Computed values

compound & system & functional & remark & binding energy E_b of the nitrogen 1s level with respect to the Fermi energy after calibration to one experimental line [eV] & ΔBE(N 1s) vs. the substrate peak [eV] \\
\hline
TiN(111), with a full layer of O in the places of the next N, and H on one O in three & N atom (in C2H7N, which has no bond to the surface; bonded to H and 2 C) of reacted Sn(NMe2)4 (split into C6H20N3Sn (with H2 from the slab, with no bond to the surface) and C2H7N (with H from the slab, with no bond to the surface)), coverage 1.08 per nm² & RPBE ΔSCF on r²SCAN+rVV10 geometries & its lab check passed, but had no case like this; an idealized termination; other products may be lower; the hole is probably overscreened in this small cell & 399.74 & 2.52 \\